DFT results

| compound | symmetry | system | functional | average lateral strain [%] |
|---|---|---|---|---|
| Re2MoO9 | P4/mmm | -1% uniaxial strain along [110] | GGA-PBE | 0.343 |